Calculated properties

We ran optB88-vdW on monoclinic PtPdCo2Si4 [Pm] (-3% uniaxial deformation along [010]) and found that its electronic density of states at the Fermi level N(EF) is 0.302 states/eV per atom.
We ran PBEsol on orthorhombic BaAg2TiSe4 [I222] (-1% isotropic strain within the (001) plane) and found that its cell length a is 6.548 angstrom, its lattice parameter b is 7.413 angstrom, its lattice parameter c is 8.478 angstrom, its density ρ is 5.785 g/cm³, its average nearest-neighbor distance ⟨dNN⟩ is 2.547 angstrom and its shortest center-to-vertex distance in the Se coordination polyhedron is 2.397 angstrom.
When monoclinic Zn2PbSn [Pm] (+1% isotropic strain within the (001) plane) is calculated with PBE, the maximum distance from Sn to its first-shell neighbors is 3.122 angstrom and the out-of-plane strain ε⊥ for the (001) orientation is -1.041 %.
We ran PBE+D3(BJ) on rhombohedral ScSbSe2Te [R3m] and found that its G_VRH is 26.47 GPa, its Young's modulus (Voigt–Reuss–Hill average) is 65.30 GPa, its elastic stiffness constant C11 is 85.80 GPa, its elastic stiffness constant C12 is 24.16 GPa and its elastic stiffness constant C13 is 22.93 GPa.